First-principles data

PBEsol on HSE06 geometries run on rutile GeO2 in P42/mnm, Rh on Ge's site, charge +1, spin 1, about D2h symmetry, nucleus: Ge with 6 O at 1.87 to 1.95 Å, 3.47 Å from the atom with the most spin, mean of 4 alike finished: ⁷³Ge NQCC (eQV_zz/h) = 17.4 MHz, N↑ − N↓ in the atom's Voronoi cell = -0.001 electrons